First-principles data

## AlLaO3 (P-1, #2)
DFT-r2SCAN results
ΔEf: -3.52 eV atom⁻¹
expt.: La2Al2O6 (R-3c): formation enthalpy = -3588 kJ/mol (298 K)

## delta-Al3Ni2
DFT-r2SCAN results
V/N: 13.5 Å³/atom

## BiInO3 (P-1, #2)
DFT-r2SCAN results
shear modulus: 40 GPa
modulus of elasticity: 103 GPa

## CoO3Tc (R3c, #161)
DFT-r2SCAN results
ρ_calc: 6.49 g cm⁻³
decomposition energy ΔEd (compound minus competing phases): 30 meV/atom
cohesive energy: 5.33 eV atom⁻¹